Simulation summary

| Formula | Space group | observed | Functional | Remark | Calculated E_g [eV] |
|---|---|---|---|---|---|
| Ir2K3O6 | R-3 | - | hybrid DFT (HSE06) | - | 1.0 |
| EuGe2LaO7 | C2 | - | hybrid DFT (HSE06) | - | 3.8 |
| B2O6Ra2Yb | C2/m | - | hybrid DFT (HSE06) | - | 1.6 |
| Ag6CuPd2 | C2/m | - | DFT (r2SCAN) | - | 0.0 |
| C2GaKO6 | R-3 | - | hybrid DFT (HSE06) | - | 5.9 |
| BiCrI6Rb | C2 | - | r2SCAN+U+rVV10 | - | 1.2 |
| LiNaSe4Sn2 | Fmm2 | - | hybrid DFT (HSE06) | - | 0.0 |
| Ga2Ge2Mg | P-3m1 | - | hybrid DFT (HSE06) | - | 0.0 |
| O2SeU2 | P-3m1 | - | hybrid DFT (HSE06) | - | 0.2 |
| TaFeRuIr | Pmmm | - | hybrid DFT (HSE06) | - | 0.0 |
| SrGaPaO5 | C2/c | - | DFT (r2SCAN) | - | 3.8 |
| K6ICl5 | C2/m | - | hybrid DFT (HSE06) | - | 5.7 |
| niobium disulfide (NbS2) | P-6m2 | NbS2 (2H, P63/mmc): band gap 0 eV (a metal, no gap) | hybrid DFT (HSE06) | - | 0.0 |
| K3O6Pr2Sm | C2/m | - | hybrid DFT (HSE06) | 4f levels left out | 5.1 |
| CdCeKSe3 | Cmcm | - | r2SCAN+rVV10 | - | 1.1 |
| La4Cd2TlIn | R-3m | - | DFT (r2SCAN) | - | 0.0 |